First-principles data

Crystal & Symmetry & Method & Remark & Theoretical electronic band gap [eV] \\
\hline
Cu$_2$K$_2$PaSe$_4$ & C2/m & HSE06 & - & 1.64 \\
BiPdSr & P6$_3$/mmc & r2SCAN+rVV10 & - & 0.00 \\
GaNi$_3$Rh$_3$ & R$\bar{3}$ & HSE06 & - & 0.00 \\
Cs2SiOSe2 & C2/m & HSE06 & - & 3.87 \\
Li3Er2YSe6 & C2/m & HSE06 & 4f levels left out & 2.42 \\
BrF$_2$In & C2/m & r2SCAN+rVV10 & - & 3.33 \\
GaLa$_2$N$_3$ & C2/c & GW (G₀W₀@r2SCAN) & - & 2.61 \\
C10H6N4O5Zn & P-1 & HSE06 & - & 2.63 \\
CsLiO$_3$Pu & P2$_1$/m & HSE06 & - & 2.69 \\
AgMg$_2$Sc$_3$ & P4/mmm & r2SCAN & - & 0.00 \\
La$_2$Se$_4$Sr & Cmcm & HSE06 & - & 1.98 \\
As$_2$Ru$_3$V$_2$ & R3m & HSE06 & - & 0.35 \\